DFT results

orthorhombic WOF3 (space group No. 19), absolute temperature 300 K by r2SCAN+U → third-order anharmonic force in classically sampled thermal configurations as a percent of the harmonic force 18, four-phonon share of heat-carrying phonon scattering in per cent 16, wave-like tunneling share of κ_L in percent 10
monoclinic manganese scandium sulfide MnSc2S4 (space group No. 12), absolute temperature 600 K by r2SCAN → κ_ph ∥ a 1.3 W/m-K, κ_L along b 2.3 W/m-K, lattice thermal conductivity along [001] 1.8 W/m-K
garnet-type Sr3Cr2Ge3O12 by r2SCAN+U → mean force-constant self-term for Sr 165 N/m, mean force-constant self-term for Cr 314 N/m, mean force-constant self-term for Ge 537 N/m, mean force-constant self-term for O 232 N/m
monoclinic gold phosphide Au3P11 (space group No. 8), conduction-band electrons by r2SCAN with spin–orbit coupling (remark: The undoped crystal's own electrons and holes change the coefficient by 10 μV/K or more up to 10¹⁸ per cm³ at 600 K and up to 10¹⁹ at 900 K, and the second set's often at heavier doping and lower temperature too. Those values hang on the gap, and on giving electrons and holes the same relaxation time. r2SCAN usually makes a gap too narrow. HSE06 gives these bands a gap of 1.06 eV) → Seebeck coefficient (1e+18 cm⁻³ doping, 300 K) -533 μV/K, Seebeck coefficient (1e+19 cm⁻³ doping, 300 K) -338 μV/K, Seebeck coefficient (1e+20 cm⁻³ doping, 300 K) -164 μV/K, Seebeck coefficient (1e+21 cm⁻³ doping, 300 K) -47 μV/K